Simulation summary

When a Ge•(Si₂Ge) dangling bond near the relaxed Si0.25Ge0.75(001)/SiO2 boundary (1.4 Å into the Si0.25Ge0.75 from interface 1, total charge 0, reaction: Ge• + H2 → Ge-H + H) is calculated with RPBE (remark: one path at one site in one model; the same calculation in HSE06 missed its lab check), the reaction energy referenced to isolated reactants, with the products fully separated is 1.77 eV. When an Ga3≡As• dangling bond near the HfO2/GaAs(110) interface (1.2 Å into the GaAs from interface 2, the lower (110) face of GaAs against HfO2, total charge 0, reaction: As• + HCl → As-Cl + H) is calculated with LC-ωPBE (remark: one path at one site in one model; not checked against measurements), the reaction energy referenced to isolated reactants, with the products fully separated is 2.22 eV. When a near-interfacial In DB backed by one O and two As in the HfO2/InAs(001) heterostructure (In-terminated substrate) (0.3 Å into the InAs from interface 1, the upper cation-terminated (001) face of InAs against HfO2, total charge 0, reaction: In• + H2 → In-H + H) is calculated with r2SCAN (remark: one path at one site in one model; an end point may not be fully relaxed; not checked against measurements), the reaction energy referenced to isolated reactants, with the products fully separated is 2.03 eV. We ran RPBE on a Si dangling bond (backed by three Si, a model of the Pb1 centre) near the interface of SiO2 on (001) silicon (model 2) (1.1 Å into the Si from interface 2, total charge 0, reaction: Si• + H2 → Si-H + H) (remark: one path at one site in one model; the same calculation in HSE06 missed its lab check) and found that its reaction energy referenced to isolated reactants, with the products fully separated is 1.46 eV. We ran r2SCAN on a Ge dangling bond back-bonded to three Ge atoms near the nitrided GeO2/Ge(001) interface (0.9 Å into the Ge from interface 1, total charge 0, reaction: Ge• + H2 → Ge-H + H) (remark: one path at one site in one model; an end point may not be fully relaxed; not checked against measurements) and found that its reaction energy referenced to isolated reactants, with the products fully separated is 1.63 eV. When a Si dangling bond (backed by two Si and one O) near the interface of HfO2/SiO2 on Si(001) (0.5 Å into the Si from interface 4, the lower (001) face of Si against SiO2, total charge 0, reaction: Si• + H2 → Si-H + H) is calculated with r²SCAN+rVV10 (remark: one path at one site in one model; the same calculation in HSE06 missed its lab check), the reaction energy referenced to isolated reactants, with the products fully separated is 1.00 eV. When an unsaturated As bond with As, Ga and In back-bonds, one each, near the interface of Al2O3 on As-terminated In0.5Ga0.5As(001) (1.4 Å into the In0.5Ga0.5As from interface 2, the lower As-terminated (001) face of In0.5Ga0.5As against Al2O3, total charge 0, reaction: As• + H2 → As-H + H) is calculated with LC-ωPBE (remark: one path at one site in one model; the dangling bond's spin starts on another atom; not checked against measurements), the reaction energy referenced to isolated reactants, with the products fully separated is 1.37 eV. When a Si dangling bond back-bonded to three C atoms near the interface of SiO2 on the polar faces of 4H-SiC (model 3) (0.6 Å into the 4H-SiC from interface 1, the Si face, (0001), of 4H-SiC against SiO2, total charge 0, reaction: Si• + H2 → Si-H + H) is calculated with RPBE (remark: one path at one site in one model; the same calculation in HSE06 missed its lab check), the reaction energy referenced to isolated reactants, with the products fully separated is 0.88 eV. When trivalent Si center back-bonded to two Si atoms and one O atom near the Si(001)/HfO2 interface (0.6 Å into the Si from interface 2, the lower (001) face of Si against HfO2, total charge 0, reaction: Si• + H2 → Si-H + H) is calculated with r2SCAN (remark: one path at one site in one model; the same calculation in HSE06 missed its lab check), the reaction energy referenced to isolated reactants, with the products fully separated is 1.06 eV. When trivalent Ge center back-bonded to two Ge atoms and one O atom near the Ge(001)/Al2O3 interface (0.3 Å into the Ge from interface 2, the lower (001) face of Ge against Al2O3, total charge 0, reaction: Ge• + HF → Ge-F + H) is calculated with RPBE (remark: one path at one site in one model; not checked against measurements), the reaction energy referenced to isolated reactants, with the products fully separated is 2.32 eV. When a near-interface Ga dangling bond with three N back-bonds at SiO2 on both polar faces of Al0.25Ga0.75N (0.6 Å into the Al0.25Ga0.75N from interface 1, the metal face, (0001), of Al0.25Ga0.75N against SiO2, total charge 0, reaction: Ga• + H2 → Ga-H + H) is calculated with r2SCAN (remark: one path at one site in one model; not checked against measurements), the reaction energy referenced to isolated reactants, with the products fully separated is 1.31 eV. We ran r²SCAN+rVV10 on an unsaturated bond on Si coordinated by two Si atoms and one Ge atom close to where nitrided SiO2 meets the (110) surface of Si0.75Ge0.25 strained to fit Si (0.9 Å into the Si0.75Ge0.25 from interface 2, total charge 0, reaction: Si• + H2 → Si-H + H) (remark: one path at one site in one model; the same calculation in HSE06 missed its lab check) and found that its reaction energy referenced to isolated reactants, with the products fully separated is 1.21 eV. When •Si≡(Ge,O,Si) dangling bond near the interface of the HfO2/SiO2/Si0.5Ge0.5(001) stack with the Si0.5Ge0.5 strained to Si (0.7 Å into the Si0.5Ge0.5 from interface 1, the upper (001) face of Si0.5Ge0.5 against SiO2, total charge 0, reaction: Si• + HF → Si-F + H) is calculated with LC-ωPBE (remark: one path at one site in one model; an end point may not be fully relaxed; not checked against measurements), the reaction energy referenced to isolated reactants, with the products fully separated is -0.22 eV. We ran r²SCAN+rVV10 on •Si≡(Ge,O,Si) dangling bond near the interface of the HfO2/SiO2/Si0.75Ge0.25(001) stack with the Si0.75Ge0.25 strained to Si (0.6 Å into the Si0.75Ge0.25 from interface 1, the upper (001) face of Si0.75Ge0.25 against SiO2, total charge 0, reaction: Si• + HF → Si-F + H) (remark: one path at one site in one model; not checked against measurements) and found that its reaction energy referenced to isolated reactants, with the products fully separated is -0.21 eV. When an N dangling bond (backed by two Si) near the interface of Si3N4 on the polar faces of GaN (1.8 Å into the amorphous Si3N4 from interface 2, the N face, (000-1), of GaN against Si3N4, total charge 0, reaction: N• + H2 → N-H + H) is calculated with r2SCAN (remark: one path at one site in one model; not checked against measurements), the reaction energy referenced to isolated reactants, with the products fully separated is 0.01 eV. We ran RPBE on a threefold-coordinated N with a dangling bond (bonded to two Ga and one Al) near Si3N4/Al0.25Ga0.75N interfaces on polar Al0.25Ga0.75N faces (0.9 Å into the Al0.25Ga0.75N from interface 2, the N face, (000-1), of Al0.25Ga0.75N against Si3N4, total charge 0, reaction: N• + H2 → N-H + H) (remark: one path at one site in one model; not checked against measurements) and found that its reaction energy referenced to isolated reactants, with the products fully separated is 0.00 eV.